First-principles data

At the r²SCAN level, Os deposited on ZnTe(110) shows an interfacial energy σ of 1.95 J m-2.

According to r2SCAN+rVV10, LuTaO4(010) covered by V2AlC(0001) (remark: this method failed a lab check: work of separation) has an ideal work of separation (W_sep) of 2.04 J m-2.

According to r2SCAN+rVV10, Cmcm ZrSi2(001) on Imma BaAg2(011) has an ideal work of separation (W_sep) of 1.53 J m-2, a closest atomic contact across the interface of 2.51 angstrom and a contact potential difference Φ(ZrSi2) − Φ(BaAg2) of 2.05 eV.

At the r2SCAN+rVV10 level, Ar(100) covered by ZnP2(001) shows an ideal work of separation (W_sep) of 0.143 J m-2, a closest atomic contact across the interface of 3.79 angstrom and an interface dipole potential of 0.172 eV.